Simulation summary

| compound | case | method | remark | result |
|---|---|---|---|---|
| amorphous SiO$_2$ surface with an OH density of 4.1 nm⁻² | reaction O-H* + HBpin → O-B(pin)* + H2 (HBpin = pinacolborane), at a gas pressure of 10 Pa, in a 1.45 nm² simulation cell | transition-state theory on HSE06-D3(BJ)//r2SCAN+rVV10 | r2SCAN+rVV10 missed its lab check on sticking probabilities; one patch of a glass that a learned potential made; the slab has a lower form | Arrhenius activation energy for reaction from the adsorbed state (250 °C) 1.23 eV; lg(k/s⁻¹) for the reaction starting from the adsorbed state, 250 °C -0.6; common logarithm of the rate coefficient for the reverse process (per second) at 250 °C -2.4; base-10 logarithm of the reactive sticking coefficient, 250 °C -8.6 |
| bare W(110) | reaction HfCp(NMe2)3 → C11H22HfN3* + H* (by C-H scission; HfCp(NMe2)3 = (cyclopentadienyl)tris(dimethylamido)hafnium) at a full inhibitor layer of acetic acid (bound by AcOH → C2H3O2* + ½ H2; 7.4 per nm²), 1.48 nm² cell, gas at 10 Pa | transition-state theory on r2SCAN+rVV10 | not checked against measurements; from a constrained structure, not a true saddle; the inhibitors move aside, over an unknown barrier; with estimated vibrations | Arrhenius activation energy for reaction from the adsorbed state (250 °C) 3.91 eV; log10 A (s⁻¹), reaction from the adsorbed state, 250 °C 8.2; lg(k/s⁻¹) for the reaction starting from the adsorbed state, 250 °C -29.5; base-10 logarithm of the reactive sticking coefficient, 250 °C -43.8 |